bixbyite indium oxide, Sc$_\text{In}$ defect, charge +1, spin 1/2, on the In site with 6 O at a mean 2.19 Å, about C1 symmetry, nucleus: O with 3 In at 2.10 to 2.28 Å and 1 Sc at 2.17 Å, 2.67 Å from the atom with the most spin | r2SCAN on HSE06 geometries | ¹⁷O NQCC -3.63 MHz | N↑ − N↓ in the atom's Voronoi cell 0.129 electrons
anatase titanium dioxide (I4$_1$/amd, no. 141), (V$_\text{O}$ + Al$_\text{Ti}$) complex, charge +2, spin 1/2, about C1 symmetry, nucleus: O with 3 Ti at 1.90 to 2.03 Å, 2.7 Å from the atom with the most spin | r2SCAN on HSE06 geometries (remark: the defect's images may have set the spin's place; the sign means little, as η is near 1) | ¹⁷O NQCC -0.96 MHz